Computed values

With r²SCAN, we obtain for a Ga atom (bonded to 4 O; to 5 O without the defect; 2.43 Å from the defect) at interstitial H (charge -1; as a hydroxyl; nearest metals Ga at 2.4 Å, In at 2.6 Å, In at 2.7 Å, Ga at 2.8 Å and Ga at 2.9 Å) in amorphous indium-gallium oxide (1:1 In:Ga) (remark: such values missed their lab check; a learned potential made the glass; the structure isn't a minimum in HSE06; metals trap two of the electrons, and in HSE06 such forms are almost never as stable as charge +1; includes a lasting rearrangement of the glass) a C_Q(⁷¹Ga) of -10.5 MHz and an electric field gradient asymmetry parameter of 0.81.

Calculations on a Ga atom (bonded to 4 O; 2.71 Å from the defect) at interstitial H (charge +1; as a hydroxyl; nearest metals Ga at 2.2 Å, Zn at 2.4 Å, Zn at 2.5 Å, Zn at 2.6 Å and Ga at 2.7 Å) in amorphous gallium-zinc oxide (1:1 Ga:Zn) with r²SCAN (remark: such values missed their lab check; a learned potential made the glass) yield a C_Q(⁷¹Ga) of 11.3 MHz and an electric field gradient asymmetry parameter of 0.56.

With HSE06 on r2SCAN geometries, we obtain for a Ga atom (bonded to 4 O; 2.74 Å from the defect) at interstitial H (charge +1; as a hydroxyl; nearest metals Zn at 2.3 Å, Zn at 2.4 Å, In at 2.5 Å, Ga at 2.7 Å and Ga at 3.4 Å) in low-density a-InGaZnO4 model with ρ = 5.53 g·cm⁻³ (remark: such values missed their lab check; a learned potential made the glass; the sign means little, as η is near 1) a C_Q(⁷¹Ga) of -15.6 MHz.

With LAK on r2SCAN geometries, we obtain for a Ga atom (bonded to 5 O; 3.68 Å from the defect) at interstitial H (charge -1; as a hydroxyl; nearest metals In at 2.6 Å, In at 2.7 Å, Ga at 2.9 Å, Ga at 3.0 Å and Ga at 3.2 Å) in amorphous indium-gallium oxide (1:2 In:Ga) (remark: such values missed their lab check; a learned potential made the glass; metals trap two of the electrons, and in HSE06 such forms are almost never as stable as charge +1; includes a lasting rearrangement of the glass) a C_Q(⁷¹Ga) of 15.1 MHz.

Calculations on a Ga atom (bonded to 4 O; 3.93 Å from the defect) at an O vacancy holding one H (charge -1; as H on metal; the missing O was bonded to 2 In and 2 Zn; nearest metals Zn at 2.0 Å, In at 2.1 Å, In at 2.3 Å, Zn at 2.4 Å and Ga at 2.7 Å) in non-crystalline In–Ga–Zn oxide with [In]:[Ga]:[Zn] = 2:1:2 with r²SCAN (remark: such values missed their lab check; a learned potential made the glass; it may ionize in a larger cell; metals trap two of the electrons, and in HSE06 such forms are almost never as stable as charge +1; the sign means little, as η is near 1) yield a C_Q(⁷¹Ga) of 9.5 MHz and an electric field gradient asymmetry parameter of 0.94.

With r²SCAN, we obtain for a Ga atom (bonded to 4 O; 3.66 Å from the defect) at an O vacancy (charge +2; the missing O was bonded to 1 In and 2 Ga; nearest metals Ga at 2.6 Å, In at 2.7 Å, Ga at 3.1 Å, Ga at 3.3 Å and Zn at 3.4 Å) in amorphous In-Ga-Zn oxide (In:Ga:Zn = 1:4:1) (remark: such values missed their lab check; a learned potential made the glass; includes a lasting rearrangement of the glass) a C_Q(⁷¹Ga) of 20.8 MHz and an electric field gradient asymmetry parameter of 0.45.

Calculations on a Ga atom (bonded to 4 O; 3.93 Å from the defect) at interstitial H (charge -1; as H on metal; nearest metals In at 1.8 Å, Zn at 2.2 Å, Zn at 2.9 Å, Zn at 2.9 Å and Ga at 3.1 Å) in non-crystalline In–Ga–Zn oxide with [In]:[Ga]:[Zn] = 1:3:2 with HSE06 on r2SCAN geometries (remark: such values missed their lab check; a learned potential made the glass; usually not the lowest form at this charge; includes a lasting rearrangement of the glass) yield a C_Q(⁷¹Ga) of 10.4 MHz.

Calculations on a Ga atom (bonded to 4 O; to 5 O without the defect; 2.11 Å from the defect) at an O vacancy (charge +2; the missing O was bonded to 2 In, 1 Ga and 1 Zn; nearest metals Ga at 2.1 Å, In at 2.4 Å, In at 2.5 Å, Zn at 2.7 Å and In at 3.0 Å) in non-crystalline In–Ga–Zn oxide with [In]:[Ga]:[Zn] = 4:2:3 with r²SCAN (remark: such values missed their lab check; a learned potential made the glass) yield a C_Q(⁷¹Ga) of 18.2 MHz and an electric field gradient asymmetry parameter of 0.74.

With r2SCAN with semicore states, we obtain for a Ga atom (bonded to 4 O at 1.84 to 1.87 Å) in amorphous In-Ga oxide (In:Ga = 3:1) (defect-free, quenched sample 3) (remark: such values missed their lab check; a learned potential made the glass) a C_Q(⁷¹Ga) of 12.5 MHz.

Calculations on a Ga atom (bonded to 4 O; 3.31 Å from the defect) at an O vacancy (charge 0; the missing O was bonded to 4 Zn; nearest metals Zn at 1.4 Å, Zn at 1.9 Å, Zn at 1.9 Å, Ga at 3.3 Å and Zn at 3.5 Å) in amorphous gallium-zinc oxide (1:5 Ga:Zn) with r²SCAN (remark: such values missed their lab check; a learned potential made the glass; the sign means little, as η is near 1) yield a C_Q(⁷¹Ga) of -16.9 MHz and an electric field gradient asymmetry parameter of 0.99.

Calculations on a Ga atom (bonded to 4 O; 3.54 Å from the defect) at interstitial H (charge +1; as a hydroxyl; nearest metals Ga at 2.4 Å, Ga at 2.5 Å, Ga at 3.0 Å, Ga at 3.3 Å and Ga at 3.4 Å) in Ga2O3 in the amorphous phase with r²SCAN (remark: such values missed their lab check; a learned potential made the glass) yield a C_Q(⁷¹Ga) of -18.3 MHz and an electric field gradient asymmetry parameter of 0.32.

With LAK on r2SCAN geometries, we obtain for a Ga atom (neighbours O at 1.82, 1.85 and 1.87 Å; H at 1.55 Å; nearest metal Ga at 3.10 Å; 1.55 Å from the defect) at an O vacancy holding two H (charge 0; as two H on metals; the missing O was bonded to 2 Ga and 2 Zn; nearest metals Zn at 1.8 Å, Ga at 2.0 Å, Ga at 2.1 Å, Zn at 2.3 Å and Ga at 3.3 Å) in amorphous gallium-zinc oxide (5:1 Ga:Zn) (remark: such values missed their lab check; a learned potential made the glass) a C_Q(⁷¹Ga) of 26.0 MHz and an electric field gradient asymmetry parameter of 0.49.

With r²SCAN, we obtain for a Ga atom (bonded to 4 O; 2.65 Å from the defect) at an O vacancy (charge 0; the missing O was bonded to 1 In, 1 Ga and 2 Zn; nearest metals In at 1.5 Å, Zn at 2.2 Å, Zn at 2.3 Å, Ga at 2.7 Å and Zn at 3.5 Å) in non-crystalline In–Ga–Zn oxide with [In]:[Ga]:[Zn] = 1:1:2 (remark: such values missed their lab check; a learned potential made the glass) a C_Q(⁷¹Ga) of 25.3 MHz and an electric field gradient asymmetry parameter of 0.38.

With LAK on r2SCAN geometries, we obtain for a Ga atom (bonded to 4 O; 3.06 Å from the defect) at an O vacancy holding one H (charge -1; as H on metal; the missing O was bonded to 1 In and 2 Zn; nearest metals Zn at 1.9 Å, Zn at 1.9 Å, In at 2.5 Å, Zn at 3.0 Å and Ga at 3.1 Å) in amorphous In-Ga-Zn oxide (In:Ga:Zn = 1:1:4) (remark: such values missed their lab check; a learned potential made the glass; metals trap two of the electrons, and in HSE06 such forms are almost never as stable as charge +1; includes a lasting rearrangement of the glass) a C_Q(⁷¹Ga) of 21.8 MHz.

With HSE06 on r2SCAN geometries, we obtain for a Ga atom (bonded to 5 O; 3.16 Å from the defect) at interstitial H (charge +1; as a hydroxyl; nearest metals Ga at 2.4 Å, Ga at 2.4 Å, In at 2.9 Å, In at 3.1 Å and Ga at 3.1 Å) in non-crystalline In–Ga–Zn oxide with [In]:[Ga]:[Zn] = 2:2:1 (remark: such values missed their lab check; a learned potential made the glass) a C_Q(⁷¹Ga) of 9.2 MHz.

With HSE06 on r2SCAN geometries, we obtain for a Ga atom (bonded to 4 O; 2.91 Å from the defect) at an O vacancy (charge 0; the missing O was bonded to 1 In, 1 Ga and 1 Zn; nearest metals Zn at 1.5 Å, Ga at 1.7 Å, In at 2.1 Å, Ga at 2.9 Å and Zn at 3.5 Å) in non-crystalline In–Ga–Zn oxide with [In]:[Ga]:[Zn] = 2:1:1 (remark: such values missed their lab check; a learned potential made the glass) a C_Q(⁷¹Ga) of 24.7 MHz.